Formula	Space group	Functional	Volume per atom [A^3/atom]
RuNi4Al5	C2/m	r2SCAN meta-GGA	12.1